DFT results

compound, space group, theory, energy of formation [eV/atom]
Rb2MgSnTe4 (rubidium magnesium tin telluride), "I-42m, #121", SevenNet-l3i5 (machine-learned potential), -0.77